crystal; space group; case; theory; Seebeck coefficient at 900 K (doping 1e+18 per cm³) [μV/K]; Seebeck coefficient at 900 K (doping 1e+19 per cm³) [μV/K]; Seebeck coefficient at 900 K (doping 1e+20 per cm³) [μV/K]; Seebeck coefficient at 900 K (doping 1e+21 per cm³) [μV/K]
SrCaHf2O6; Imm2; holes; r2SCAN + SOC; 865; 666; 469; 277